Calculated properties

WMoAl10 (P312), +2% biaxial strain in the (10-10) plane
functional: SevenNet-l3i5 (machine-learned potential)
energy relative to the unstrained cell: 5.420 meV/atom
mean in-plane stress, positive in tension: 2.739 GPa

TiVGe4 (F222, No. 22)
functional: PBEsol
formation energy: -0.39 eV/atom

Ta2S5 (I4/mmm, No. 139), under an applied pressure of 3 GPa
functional: LDA
density of states within about 0.2 eV of the Fermi level: 0.413 states/eV per atom

InGa2Al3Sb6 (P31m)
functional: PET-MAD-S 1.6 (machine-learned potential)
shear modulus (Hill average): 26.93 GPa
Young's modulus (Hill average): 68.32 GPa
elastic constant C11: 89.47 GPa
elastic constant C12: 34.27 GPa
elastic constant C13: 23.12 GPa
elastic constant C33: 102.1 GPa

Zn5Sn (R32)
functional: optB88-vdW
remark: doubtful: it includes the strain energy of another functional's geometry
formation energy: 0.11 eV/atom

Y2ScIn3N6 (C2, No. 5), +0.8% [001] uniaxial strain
functional: PBEsol
energy relative to the unstrained cell: 0.665 meV/atom
uniaxial stress, positive in tension: 2.108 GPa

CaTiO3 (P4mm, No. 99)
functional: GW (G₀W₀@PBE)
theoretical band gap: 4.25 eV
observed: CaTiO3 (Pnma): band gap = 3.5 eV (powder)

CeGa2 (P6/mmm, No. 191)
functional: PET-OMat-S (machine-learned potential)
volume: 22.3 Å³/atom